First-principles data

With r2SCAN, we obtain for In$_3$GaAs$_4$ [#115] ((110) plane strained biaxially by +0.75%) (remark: without LO-TO splitting) a maximum zone-center phonon frequency (no LO-TO splitting) of 245 cm⁻¹.
With mBEEF, we obtain for InBN$_2$ [#115] (uniaxial strain ε = +3% along [001]) a calculated band gap E$_g$ of 0.88 eV.
Calculations on LiNbOsPb [#216] (lattice parameters set to LiNbOsSn values) with r2SCAN (remark: without LO-TO splitting) yield a maximum zone-center phonon frequency (no LO-TO splitting) of 396 cm⁻¹.
With N12-SX, we obtain for V$_2$CAs$_2$ [#12] a density of states within about 0.4 eV of the Fermi energy of 0.432 states/eV per atom.
With SCAN, we obtain for SrPt$_4$Ag [#216] (lattice parameters set to CaPt$_4$Ag values) a density of states within about 0.2 eV of the Fermi energy of 0.556 states/eV per atom.
Calculations on YNiGa [#187] with MACE-MPA-0 (machine-learned potential) (remark: without LO-TO splitting) yield a maximum zone-center phonon frequency (no LO-TO splitting) of 194 cm⁻¹.
Calculations on Hf$_2$CrN [#166] with optB86b-vdW+SOC yield a net magnetization of 0.61 Bohr magnetons per atom.
With r2SCAN, we obtain for CrIr3 [Pm-3m] (+1.5% biaxial strain in the (110) plane) a net magnetization of 0.35 Bohr magnetons per atom.
With PET-OMat-S (machine-learned potential), we obtain for MgCd$_3$SSe$_3$ [#160] ((0001) plane strained biaxially by +1%) (remark: without LO-TO splitting) a maximum zone-center phonon frequency (no LO-TO splitting) of 289 cm⁻¹.
Calculations on MgZnTe2 [Pmc21] with r2SCAN+D3(BJ)-ATM (remark: without LO-TO splitting) yield a maximum zone-center phonon frequency (no LO-TO splitting) of 266 cm⁻¹.
With PBEsol, we obtain for ZnGeAs$_2$ [#160] a density of states within about 0.2 eV of the Fermi energy of 0.159 states/eV per atom, a Fermi velocity averaged over the Fermi surface of 4.841 10⁵ m/s and a total-energy difference E − E_I-42d of 58.59 meV atom⁻¹.
Calculations on Pb3HgSeTe3 [Amm2] with LDA yield a G$_{VRH}$ of 18.38 GPa, a polycrystalline Young's modulus (Hill) of 46.60 GPa, a Hill-averaged Poisson ratio of 0.268, a speed of sound (longitudinal, polycrystalline) of 2.573 km/s, a transverse elastic wave velocity in the polycrystal of 1.449 km/s and a Debye temperature from elastic constants of 153.7 K.
Calculations on Y$_2$TiInN [#123] with r2SCAN yield a volume of 20.1 Å³/atom.
Calculations on In$_2$Te$_5$(I) with BEEF-vdW yield a calculated direct gap E$_g$,dir of 1.106 eV.
With HISS, we obtain for La2RuPd [Amm2] a volume of 24.7 Å³/atom.
Calculations on InGa2BN4 [R3m] with r2SCAN yield a volume of 11.0 Å³/atom.
Calculations on InOF [#14] (lattice parameters set to ScOF values) with r2SCAN yield a static k value of 8.9.
Calculations on CdGa2O4 [P-42m] (-1.2% biaxial strain in the (001) plane) with r2SCAN yield a volume of 13.9 Å³/atom.
Calculations on CaAuLiGe$_2$ [#119] with r2SCAN (remark: without LO-TO splitting) yield a maximum zone-center phonon frequency (no LO-TO splitting) of 369 cm⁻¹.
Calculations on PbLaZnNbO$_6$ [#146] with HSE06 (remark: doubtful) yield an average electron effective mass of 1.18 mₑ.
With r2SCAN+D3(BJ), we obtain for HfPt$_2$S$_5$Se [#156] a density ρ of 7.340 g/cm^3, a nearest-neighbor distance averaged over all atoms of 2.453 Å, a lattice parameter along the a axis of 3.598 Å, a c-axis length of 16.30 Å and an average nearest-neighbor distance at the 6-coordinate Pt site of 2.420 Å.
With LDA, we obtain for Co7Cu [Fm-3m] a net magnetization of 1.35 Bohr magnetons per atom.
With r2SCAN, we obtain for Al$_3$AsSb$_2$ [#156] (under an applied pressure of 1 GPa) a lattice parameter along the a axis of 4.233 Å, a c-axis length of 10.38 Å, a density ρ of 4.119 g/cm^3, a nearest-neighbor distance averaged over all atoms of 2.554 Å, a minimum distance from As to its nearest neighbors of 2.455 Å and a maximum first-shell bond length around arsenic of 2.546 Å.
Calculations on CdHgZn2Se4 [Cm] with HSE06 yield a volume of 26.1 Å³/atom.
With HSE06, we obtain for InGa2Al2Sb5 [Imm2] a calculated direct gap E$_g$,dir of 1.114 eV.
With PBEsol, we obtain for Rb$_2$AuBr [#63] (remark: doubtful: the gap is so narrow that the bands may be inverted) an average electron effective mass of 0.56 mₑ.
With r2SCAN, we obtain for NaLi$_3$Cl$_4$ [#44] a relative permittivity ε$_r$ (electronic contribution, averaged over directions) of 2.375 and a directionally averaged long-wavelength refractive index of 1.541.
Calculations on ScAl$_4$P$_3$Se$_3$ [#25] with r2SCAN yield a formation energy per atom of -0.91 eV/atom.
Calculations on CsSiO6I [No. 149] with SevenNet-0 (machine-learned potential) yield a lowest zone-centre optic mode frequency (negative when imaginary) of 47.13 cm⁻¹.
With PBEsol, we obtain for YSeO$_3$F [#11] (uniaxial strain ε = -1.5% along [100]) a ΔE vs. the undeformed cell of 1.879 meV atom⁻¹ and a uniaxial stress σ (positive in tension) of -2.419 GPa.
Calculations on W$_3$Mo$_5$ [#99] (lattice parameters set to Ta$_3$Mo$_5$ values) with LAK (remark: doubtful) yield a density of states within about 0.2 eV of the Fermi energy of 0.454 states/eV per atom.
Calculations on Hg$_2$Mn$_2$S$_3$Te [#6] with HSE06 yield a volume of 26.3 Å³/atom.